crystal	space group	system	functional	remark	electron-phonon resistivity at 300 K [μΩ·cm]	experiment
rhombohedral TaZrC2 (tantalum zirconium carbide)	R3m	cell parameters taken from TaNbC2	r2SCAN meta-GGA	-	43.3	-
PdCu3	Pmm2	-	r2SCAN meta-GGA	-	3.0	-
orthorhombic C3HfNTi3	Amm2	-	r2SCAN meta-GGA	-	15.6	-
tetragonal La4Zn2O (lanthanum zinc oxide)	I4/mmm	-	r2SCAN meta-GGA	-	53.0	-
rhombohedral ZrNiSi4 (zirconium nickel silicide)	R-3m	-	r2SCAN meta-GGA	-	26.4	-
face-centered cubic gold	-	+3% [110] uniaxial strain	r2SCAN meta-GGA	-	3.0	unstrained Au (Fm-3m): resistivity = 2.4 μΩ cm (300 K)
SrAu5	P6/mmm	-	DFT (PBEsol)	-	11.6	-
rock-salt tantalum monocarbide	-	+1.5% [110] uniaxial strain	r2SCAN meta-GGA	doubtful	21.0	unstrained TaC (cubic (A1), Fm-3m): resistivity = 25 μΩ cm